First-principles data

According to r2SCAN, Ta2Nb4C3N3 (space group P3m1) has a unit cell dimension a of 3.028 Å, a c of 16.46 Å, a D_calc of 10.31 g/cm³ and an average distance from each atom to its closest neighbor of 2.200 Å.
At the r2SCAN+SOC level, RuCuZn2 (space group P4/mmm) shows a DOS within ~0.2 eV of EF of 0.366 states/eV per atom and an average Fermi velocity of 4.889 10⁵ m/s.
According to PET-MAD-S 1.6+D3(BJ) (machine-learned potential), ScGaAl2N4 (space group P-42m) (+1.5% biaxial strain in the (001) plane, other dimensions held) has a strain energy Es of 6.279 meV/atom and an average in-plane stress (σxx + σyy)/2 (tensile > 0) of 5.654 GPa.
At the r2SCAN level, Ag2Cu3Al3 (space group R32) shows a volume per atom of 14 Å^3/atom.
At the HSE06+D3 level, iodine trichloride (space group P-1) shows a computed lowest direct bandgap of 2.996 eV.
At the r2SCAN+SOC level, CaTiPt2Sn (space group I-4m2) (on the lattice of CaTiPt2Al) shows a DOS within ~0.2 eV of EF of 0.629 states/eV per atom.
At the EAM (force field) level, AgCu5 (space group P4/mmm) (at 20 GPa) (remark: without LO-TO splitting) shows a top zone-centre optical mode of 315 cm⁻¹.
According to r2SCAN, MgLi2SiSSe3 (space group Cm) has an E_form of -1.2 eV/atom.
At the r2SCAN level, AlGa2PAs2 (space group I-4m2) (+2% uniaxial strain along [100]) shows a c of 16.65 Å, a D_calc of 4.333 g/cm³, an average distance from each atom to its closest neighbor of 2.419 Å, a minimum distance from P to its nearest neighbors of 2.387 Å, a first-shell P bond distance (max.) of 2.406 Å and a mean strain normal to the load axis of -0.454 %.
At the optB88-vdW level, In2Al4P5As (space group P3m1) shows a computed electronic band gap of 1.2 eV.
At the r2SCAN level, Rb2Ra2S2O (space group Cm) (remark: doubtful) shows a direction-averaged hole mass mh (harmonic mean) of 1.294 m0.
According to LDA, MgLaCuP2 (space group Cm) has a computed electronic band gap of 0.5 eV.
At the PBEsol level, Sn2Pb3Se2Te3 (space group R3m) (-2.4% uniaxial strain along [1-100], other dimensions held) shows a strain energy Es of 4.999 meV/atom and an applied uniaxial stress (σ > 0 for tension) of -2.245 GPa.
At the PET-MAD-S 1.6 (machine-learned potential) level, Lu3InC6N12 (space group R3) shows a volume per atom of 15 Å^3/atom.
At the PBEsol+U+SOC level, Cd4SSe2Te (space group P-4m2) (remark: without LO-TO splitting) shows a top zone-centre optical mode of 248 cm⁻¹.
At the HSE06 level, HgZn4Te5 (space group R3m) (at 0.5 GPa) shows a lowest zone-center optical phonon frequency (negative if imaginary) of 22.92 cm⁻¹.
At the PBEsol level, Cu3Au-type MnNi3 (-0.8% biaxial strain in the (001) plane) shows a net magnetization of 1.1 Bohr magnetons per atom. In the lab, unstrained MnNi3 (Cu3Au type, Pm-3m) shows a saturation moment per atom of 1.1 μB (0 K, ordered state).
At the r2SCAN level, Ra2LaBiO6 (space group C2/m) shows a me* of 0.46 m0.
According to optB88-vdW, Hf2ZnCu (space group P4/mmm) (remark: doubtful: it includes the strain energy of another functional's geometry) has an E_form of -0.1 eV/atom.
According to r2SCAN, Ga2SbSe (space group R-3m) has a computed electronic band gap of 0.0 eV.
At the r2SCAN+rVV10 level, CoInSi (space group P21/m) shows a DOS within ~0.2 eV of EF of 0.514 states/eV per atom.
According to PBEsol+U, MgFeF6 (space group R-3) has a spin polarization ratio near the Fermi energy of 100 % and a maximum spin magnetic moment on a single atom of 3.777 Bohr magnetons.
At the MS0 level, BaHSCl (space group P63mc) shows a volume per atom of 27 Å^3/atom.
According to BLYP, Cs2TeBr3Cl3 (space group Cm) has a volume per atom of 42 Å^3/atom.
According to GAM, SrPd2Pt2Ag (space group Imm2) has an E_form of -0.3 eV/atom.
According to r2SCAN+D3(BJ), InGaSb2O8 (space group P-1) has a direction-averaged hole mass mh (harmonic mean) of 1.480 m0, a highest phonon frequency at q = 0 for the cell used in the calculation of 797.5 cm⁻¹ and a mixing enthalpy with respect to P21/c GaSbO4 and P21/c InSbO4 of 15.37 meV/atom.
According to r2SCAN, TiTaGaC (space group P-3m1) (-1.5% biaxial strain in the (0001) plane) has a DOS within ~0.2 eV of EF of 0.254 states/eV per atom, a strain energy Es of 7.355 meV/atom and an average in-plane stress (σxx + σyy)/2 (tensile > 0) of -5.809 GPa.
At the HSE06 level, MgAl2TiO6 (space group R3) (-3.6% uniaxial strain along [0001]) shows a unit cell dimension a of 4.945 Å, a c of 12.77 Å, a D_calc of 4.091 g/cm³, an average distance from each atom to its closest neighbor of 1.877 Å, a minimum distance from Ti to its nearest neighbors of 1.894 Å and a first-shell Ti bond distance (max.) of 2.024 Å.
According to GW (G₀W₀@PBEsol), B3As2Sb (space group I-4m2) (+1% biaxial strain in the (001) plane) has a computed lowest direct bandgap of 1.352 eV.
At the HSE06 level, Rh10ZnCd (space group I4/mmm) shows a DOS within ~0.4 eV of EF of 0.806 states/eV per atom and a mixing enthalpy with respect to P4/mmm Rh5Zn and P4/mmm Rh5Cd of 9.179 meV/atom.
At the LDA level, AlCl2I (space group C2/m) (remark: doubtful: it relaxed to a cell whose proportions differ from the given one's by over 8%) shows a computed lowest direct bandgap of 3.616 eV.
According to DD-PBE0, InGa2P2Sb (space group Imm2) has a computed lowest direct bandgap of 0.508 eV.